Calculated properties

Ga3InN3As (P3m1) was studied in DFT-HSE06, where its calculated band gap equals 0.00 eV.